Simulation summary

In3 Pd1 Sc12 (#123) by r2SCAN -> minimum Sc–Pd interatomic distance 2.99 Å, Sc–Sc nearest-neighbor distance 2.99 Å, minimum Sc–In interatomic distance 3.20 Å